DFT results

compound; symmetry; case; theory; remark; result
adlayer of Me-amd on Si-terminated NiSi2(111); -; 1.54 nm² cell, Me-amd: N,N'-dimethylacetamidinate; rev-vdW-DF2; -; "Φ at 2.6 adsorbates per nm² 2.03 eV; q_Bader per adsorbate (average, 2.6 nm⁻²) -0.92 e; Φ at 3.3 adsorbates per nm² 1.78 eV; q_Bader per adsorbate (average, 3.3 nm⁻²) -0.93 e; Φ at 3.9 adsorbates per nm² 1.72 eV; q_Bader per adsorbate (average, 3.9 nm⁻²) -0.94 e"
diamond-cubic germanium; Fd-3m; Co at a substitutional site (Co_Ge); r²SCAN; -; "unpaired-electron count n_unp at a net charge of 0 1; unpaired-electron count n_unp at a net charge of -1 2; Co site-projected magnetic moment inside the PAW augmentation sphere, defect charge 0 1.20 μ_B; Co site-projected magnetic moment inside the PAW augmentation sphere, defect charge -1 1.58 μ_B"
non-crystalline Si3N4 with 4.3 surface NH2 and 4.3 surface NH per square nanometer; -; "reaction RuO4 → RuO4* (in which the surface's Si-N bond parts) at a full inhibitor layer of octylphosphonic acid (bound by OctPO3H2 + NH2* → PC8H18O3* + NH3; 4.3 per nm²), less one molecule per cell,, 1.16 nm² surface unit cell"; optB88-vdW//r2SCAN+rVV10; "not checked against measurements; a structure isn't fully relaxed; from a constrained structure, not a true saddle; its edge-sharing tetrahedra may be unusually reactive; its electronic state is in doubt; one patch of a glass that a learned potential made; other bonds change too; the reference layer relaxed to a lower form; the slab has a lower form"; "apparent activation energy relative to the separated reactants 5.14 eV; activation energy from the adsorbed state 5.60 eV; change in transition-state energy on inhibition, inhibited minus uninhibited, most favourable site on each surface 4.95 eV"
amorphous In-Zn mixed oxide with a molar In-to-Zn ratio of 1:2; -; In atom (bonded to 4 O at 2.03 to 2.15 Å), melt-quench model no. 2, without defects; r2SCAN with semicore states; "such values missed their lab check, which had only other elements; a learned potential made the glass"; quadrupole coupling constant C_Q of ¹¹⁵In 230 MHz